The (10-10) surface of Ta5S8 in P63/mmc (ending in half a plane of Ta over 2 S) was studied in r2SCAN meta-GGA, where its work function equals 4.10 eV.

Within r2SCAN meta-GGA, a (001) slab of Hf3Mn2Ga6 in Pmmn, #59 (Ga termination above Ga and 4 Mn) is found to have a work function of 4.55 eV.